With DFT (r2SCAN), we obtain for nitrogen substituting for oxygen in amorphous InGaZnO4 with a low density of 5.24 g/cm³ (0 charge state, N coordinated by two Ga (1.89, 1.89 Å) and one Zn (1.99 Å)) (remark: a learned potential made the glass) a q_Bader of that N of -1.16 e.